Computed values

Formula, Space group, System, Method, Result
Ti2FeIrCo2Al2, "P-4m2, #115", -, PBEsol, B0 213 GPa
Co3Al2, P4/mmm, +1.5% biaxial strain in the (001) plane, LDA (VWN), net magnetic moment μ 0.37 μB per atom